| Formula | Case | Functional | Result |
|---|---|---|---|
| GaN | Sb replacing Ga, charge +1, spin 1/2, about C3v symmetry, nucleus: Ga with 4 N at 1.94 to 1.98 Å, 7.34 Å from the atom with the most spin | HSE | ⁶⁹Ga nuclear quadrupole coupling eQV_zz/h 8.92 MHz; η_EFG 0.00; local spin population from Voronoi analysis 0.001 electrons |
| beta-Ga2O3 | O interstitial next to Al replacing Ga, charge +1, spin 1/2, on the Ga site with 6 O at a mean 2.00 Å, about C1 symmetry, nucleus: Ga with 4 O at 1.79 to 2.06 Å, 2.41 Å from the atom with the most spin | DD-PBE0 on HSE06 geometries | ⁶⁹Ga nuclear quadrupole coupling eQV_zz/h 78.1 MHz; local spin population from Voronoi analysis -0.002 electrons |